Simulation summary

Crystal & Space group & System & Theory & Remark & Largest spin moment on one atom [μB] \\
\hline
W₂MnMgO₈ & P1̄ & 2/2 SL & HSE06 & not the ground state & 4.371 \\